DFT results

We ran r²SCAN on r²SCAN+rVV10 geometries on the reaction Si-O + H2 → Si-H + H-O of one molecule with one Si-O bond in Al2SiO5 glass (one scissile bond (1.57 Å, chosen for a low TS), attacked Si center bound to 4 O, leaving-group O to 1 Si and 1 Al at 121° to the scissile bond) (remark: not checked against measurements; a learned potential made the glass; the search is unsure in glasses with a metal) and found that its energy of the unreacted molecule adjacent to the bond vs. the isolated molecule and guest-free glass is 0.22 eV. We ran PBE0-D3(BJ) on r²SCAN+rVV10 geometries on the reaction Si-C + HBr → Si-Br + H-C of one molecule with one Si-C bond in hydrogenated amorphous SiC with 42 atomic percent hydrogen (simulated as Si40C44H60) (at one 1.88 Å bond picked as typical, with the attacked Si bonded to 3 C and 1 Si, and the leaving C to 2 H and 2 Si at angles of 101°, 113° and 116° to the bond) (remark: not checked against measurements; the glass is a bond-switching model) and found that its energy of the unreacted molecule adjacent to the bond vs. the isolated molecule and guest-free glass is 1.42 eV. When the reaction Si-C + H2S → Si-SH + H-C of one molecule with one Si-C bond in amorphous silicon oxycarbide with 9% C and no H (modelled as Si42C10O64) (at one 1.89 Å bond picked as typical, with the attacked Si bonded to 2 O and 2 C, and the leaving C to 4 Si at angles of 82°, 112° and 120° to the bond) is calculated with r²SCAN+rVV10 (remark: not checked against measurements; the glass is a bond-switching model), the energy of the unreacted molecule adjacent to the bond vs. the isolated molecule and guest-free glass is -0.42 eV. We ran PBE0-D3(BJ) on r²SCAN+rVV10 geometries on the reaction Se-Se + H2O → Se-OH + H-Se of one molecule with one Se-Se bond in As2Se3 glass (at one typical 2.36 Å bond, attacked Se bonded to 1 Se and 1 As, leaving Se bonded to 1 Se and 1 As at 108° to the bond) (remark: not checked against measurements; a learned potential made the glass) and found that its energy of the unreacted molecule adjacent to the bond vs. the isolated molecule and guest-free glass is -0.35 eV. We ran PBE0-D3(BJ) on r²SCAN+rVV10 geometries on the reaction S-S + H2O → S-OH + H-S of one molecule with one S-S bond in GeS2 glass (at one typical 2.06 Å bond, attacked S bonded to 1 S and 1 Ge, leaving S bonded to 1 S and 1 Ge at 102° to the bond) (remark: not checked against measurements; a learned potential made the glass) and found that its energy of the unreacted molecule adjacent to the bond vs. the isolated molecule and guest-free glass is -0.26 eV. We ran rev-vdW-DF2 on r²SCAN+rVV10 geometries on the reaction Si-O + H2S → Si-SH + H-O of one molecule with one Si-O bond in organosilicate glass (SiCOH) with CH2 as a quarter of its bridges (modelled as Si32C16O48H32) (at one 1.62 Å bond picked for a low product, with the attacked Si bonded to 4 O, and the leaving O to 2 Si at an angle of 131° to the bond) (remark: not checked against measurements; the glass is a bond-switching model) and found that its energy of the unreacted molecule adjacent to the bond vs. the isolated molecule and guest-free glass is -0.41 eV. We ran rev-vdW-DF2 on r²SCAN+rVV10 geometries on the reaction Se-Se + CH3OH → Se-OCH3 + H-Se of one molecule with one Se-Se bond in amorphous GeSe2 (at one 2.34 Å bond picked as typical, with the attacked Se bonded to 1 Se and 1 Ge, and the leaving Se to 1 Se and 1 Ge at an angle of 98° to the bond) (remark: not checked against measurements; a learned potential made the glass; counted from a lower form of the glass) and found that its energy of the unreacted molecule adjacent to the bond vs. the isolated molecule and guest-free glass is -0.52 eV. When the reaction Si-N + H2 → Si-H + H-N of one molecule with one Si-N bond in amorphous Si46N32C26H28 (SiCN:H, [H] = 21 at.%) (at one 1.84 Å bond picked for a low product, with the attacked Si bonded to 1 N and 3 C, and the leaving N to 3 Si at angles of 84° and 132° to the bond) is calculated with PBE0-D3(BJ) on r²SCAN+rVV10 geometries (remark: not checked against measurements; the glass is a bond-switching model; this glass's gap and easiest reactions may be those of defects), the energy of the unreacted molecule adjacent to the bond vs. the isolated molecule and guest-free glass is -0.12 eV. We ran r²SCAN+rVV10 on the reaction Si-Si + HCl → Si-Cl + H-Si of one molecule with one Si-Si bond in amorphous SiOₓ with x = 1.5 (modelled as Si44O66) (at one 2.31 Å bond picked as typical, with the attacked Si bonded to 1 O and 3 Si, and the leaving Si to 3 O and 1 Si at angles of 105°, 111° and 116° to the bond) (remark: not checked against measurements; the glass is a bond-switching model) and found that its energy of the unreacted molecule adjacent to the bond vs. the isolated molecule and guest-free glass is -0.34 eV. We ran r²SCAN+rVV10 on the reaction Sn-O + HBr → Sn-Br + H-O of one molecule with one Sn-O bond in SnO2 glass (for one representative 2.05 Å Sn–O bond, attacked Sn coordinated by 6 O, leaving O by 3 Sn, at 102° and 130° to the breaking bond) (remark: not checked against measurements; a learned potential made the glass; other bonds change too; the search is unsure in glasses with a metal; includes a lasting rearrangement of the glass) and found that its energy of the unreacted molecule adjacent to the bond vs. the isolated molecule and guest-free glass is 4.85 eV. When the reaction Si-O + HCl → Si-Cl + H-O of one molecule with one Si-O bond in B/P co-doped amorphous silica (3 B and 2 P per 14 Si, Si28B6P4O75 supercell) (breaking one 1.6 Å bond picked to give a low-energy product, where the target Si has 4 bonds to O and the outgoing O has 1 to B and 1 to Si, meeting at 140°) is calculated with rev-vdW-DF2 on r²SCAN+rVV10 geometries (remark: not checked against measurements; the glass is a bond-switching model), the energy of the unreacted molecule adjacent to the bond vs. the isolated molecule and guest-free glass is -0.30 eV. When the reaction Si-O + CH3OH → Si-OCH3 + H-O of one molecule with one Si-O bond in Si2N2O glass (one site picked for a low-lying TS, d(Si–O) = 1.63 Å, ∠Si–O–Si = 122°, attacked Si bound to 3 O + 1 N, leaving O to 2 Si) is calculated with rev-vdW-DF2 on r²SCAN+rVV10 geometries (remark: not checked against measurements; a learned potential made the glass), the energy of the unreacted molecule adjacent to the bond vs. the isolated molecule and guest-free glass is -0.51 eV.